Simulation summary

rhombohedral Au2 Ga2 In1 Pb1 (#160)
functional: r2SCAN+rVV10
ρ: 10.61 g cm⁻³
energy of cohesion: 3.38 eV/atom
density of states at the Fermi level: 0.36 per eV per atom

Ag2WS4 (I-42m)
functional: r2SCAN+rVV10
ρ: 5.23 g cm⁻³
E_hull (compound itself excluded from the hull): 106 meV per atom
energy of cohesion: 4.21 eV/atom

hexagonal Cu2 P1 S4 Ta3 (#187)
functional: LDA
ρ: 8.95 g cm⁻³
density of states at the Fermi level: 0.09 per eV per atom

spinel MgSc2Te4
functional: r2SCAN+rVV10
ρ: 4.74 g cm⁻³
E_hull (compound itself excluded from the hull): 8 meV per atom
energy of cohesion: 4.21 eV/atom

tetragonal Cu1 Ho2 Ni1 Sb2 (#115)
functional: PBEsol
ρ: 9.32 g cm⁻³
density of states at the Fermi level: 0.30 per eV per atom

tetragonal Ba2 Mn1 Nb1 O6 (#139)
functional: r2SCAN
ρ: 6.41 g cm⁻³
E_hull (compound itself excluded from the hull): 3 meV per atom
energy of cohesion: 6.03 eV/atom

monoclinic Al1 Be4 Li1 N4 (#10)
functional: r2SCAN
ρ: 3.01 g cm⁻³
energy of cohesion: 5.16 eV/atom

orthorhombic KNO2 (potassium nitrite) (#44)
functional: r2SCAN
ρ: 1.92 g cm⁻³
E_hull (compound itself excluded from the hull): 17 meV per atom
energy of cohesion: 3.81 eV/atom
expt.: KNO2 (phase not stated): density 1.92 g/cm³ (298 K)